Q: What does r²SCAN give for As for Si in plane 1 (site 3, with 4 Ti and 2 Si as neighbours) at a contact of amorphous Ti0.50Si0.50 on Si, sample 7?
A: The excess volume introduced by the dopant is 3.12 Å3, the post-dopant-removal residual energy is 0.00043 eV and the residual volume change after dopant removal (absolute value) is 0.045 Å3.

Task: estimate the r²SCAN result for substitutional B on Si site 2 (2 Ge and 2 Si neighbors) in layer 3 of the a-Ti0.62(Si,Ge)0.38/Si0.5Ge0.5 interface (sample 1).
Answer: excess volume introduced by the dopant -11.2 Å3, post-dopant-removal residual energy 4e-05 eV and residual volume change after dopant removal (absolute value) 0.028 Å3

Task: estimate the r²SCAN result for B for Si in the film (site 8, with 7 Ti and 1 Si as neighbours) at a contact of amorphous Ti0.50Si0.50 on Si, sample 1.
Answer: excess volume introduced by the dopant -6.39 Å3, post-dopant-removal residual energy 0.00040 eV and residual volume change after dopant removal (absolute value) 0.25 Å3

Task: estimate the r²SCAN result for Sb for Si in plane 3 (site 1, with 4 Si as neighbours) at a contact of amorphous Ti0.33Si0.67 on Si, sample 4.
Answer: excess volume introduced by the dopant 5.18 Å3, post-dopant-removal residual energy 0.00033 eV and residual volume change after dopant removal (absolute value) 0.014 Å3

Task: estimate the r²SCAN result for a-Ti0.50Si0.50/Si interface model 7 with Ga_Si in plane 3 (site 1, 4 Si in the first shell).
Answer: excess volume introduced by the dopant 1.32 Å3, post-dopant-removal residual energy 0.00036 eV and residual volume change after dopant removal (absolute value) 0.011 Å3

Q: What does r²SCAN give for P for Si in plane 5 (site 3, with 4 Si as neighbours) at a contact of amorphous Ti0.50Si0.50 on Si, wide sample 3?
A: The excess volume introduced by the dopant is -2.88 Å3, the post-dopant-removal residual energy is -0.00025 eV and the residual volume change after dopant removal (absolute value) is 0.36 Å3.

Q: What does r²SCAN give for Sb for Ge in the film (site 4, with 1 Ti, 3 Ge and 1 Si as neighbours) at a contact of amorphous Ti0.50(Si,Ge)0.50 on Si0.5Ge0.5, wide sample 8?
A: The excess volume introduced by the dopant is 8.77 Å3, the post-dopant-removal residual energy is 0.00027 eV and the residual volume change after dopant removal (absolute value) is 0.00099 Å3.